Computed values

A tantalum dopant on a gold site (Ta_{Au}) (next to 10 Au and 2 Sn) in Au₅Sn [R32, no. 155] (1 in 20) was studied in optB86b-vdW, where its average DOS within approximately ±0.4 eV of the Fermi level equals 0.360 states/eV per atom.
Within SCAN, HfMoN₂ [P6̄m2, no. 187] is found to have an average DOS within approximately ±0.4 eV of the Fermi level of 0.403 states/eV per atom.
Within DFT-LDA, Ir4NiPd4 [Imm2] is found to have an average DOS within approximately ±0.4 eV of the Fermi level of 1.467 states/eV per atom.
RuCo₂Cu [P4/mmm, no. 123] was studied in r²SCAN, where its average DOS within approximately ±0.4 eV of the Fermi level equals 0.530 states/eV per atom, its spin polarization P close to the Fermi level equals -22.48 % and its largest on-site spin moment equals 2.138 Bohr magnetons.
Within r²SCAN, a neutral vacant aluminum site (Va_{Al}) in CuAl₂Se₄ [P4̄2m, no. 111] (28-atom cell) (remark: doubtful: the average over energy may be far from the value at the Fermi level itself, and can even change the other way) is found to have an average DOS within approximately ±0.4 eV of the Fermi level of 0.437 states/eV per atom.
Within TASK, a neutral scandium antisite on the titanium site (Sc_{Ti}) in Ba₃ScTi₂O₉ [P3̄m1, no. 164] (30-atom cell) is found to have an average DOS within approximately ±0.4 eV of the Fermi level of 0.488 states/eV per atom, a spin polarization P close to the Fermi level of -65.25 % and a largest on-site spin moment of 0.244 Bohr magnetons.
Within WC, a neutral vacant indium site (Va_{In}) (next to 5 Ag and 6 In) in NiAg₃In₆ [P3m1, no. 156] (30-atom cell) is found to have an average DOS within approximately ±0.4 eV of the Fermi level of 0.346 states/eV per atom.
A neutral vacant germanium site (Va_{Ge}) in WMoGeSi₃ [P4/mmm, no. 123] (48-atom cell) was studied in HISS, where its average DOS within approximately ±0.4 eV of the Fermi level equals 0.210 states/eV per atom.
corundum-type Ti₂O₃ [R3̄c, no. 167] was studied in HSE, where its average DOS within approximately ±0.4 eV of the Fermi level equals 0.009 states/eV per atom.
Within GGA-PBEsol, As substituting for Ge (5-fold site) in LaRuGe3 [I4mm] (1 in 15) is found to have an average DOS within approximately ±0.4 eV of the Fermi level of 0.392 states/eV per atom.
Within r²SCAN, a neutral vacant niobium site (Va_{Nb}) (site 2 of 4) in Nb₄WCr₃N₄ [P4mm, no. 99] (48-atom cell) is found to have an average DOS within approximately ±0.4 eV of the Fermi level of 0.385 states/eV per atom.
LaPt₄Ni [P3̄1m, no. 162] was studied in r²SCAN, where its average DOS within approximately ±0.4 eV of the Fermi level equals 0.703 states/eV per atom.
Within revTPSS, SnSb₁₁ [P3m1, no. 156] is found to have an average DOS within approximately ±0.4 eV of the Fermi level of 0.268 states/eV per atom.
Within SOGGA11, a neutral bismuth antisite on the tellurium site (Bi_{Te}) (site 3 of 3) in Sn₄BiTe₅ [R3̄m, no. 166] (30-atom cell) is found to have an average DOS within approximately ±0.4 eV of the Fermi level of 0.366 states/eV per atom.
Within r²SCAN, Ta substituting for Nb (site 3 of 3) in Nb7Au [P4/mmm] (1 in 28) is found to have an average DOS within approximately ±0.4 eV of the Fermi level of 0.841 states/eV per atom.
A zinc dopant on a niobium site (Zn_{Nb}) in L12 NbRu₃ [Pm3̄m, no. 221] (1 in 8) was studied in r²SCAN, where its average DOS within approximately ±0.4 eV of the Fermi level equals 1.071 states/eV per atom.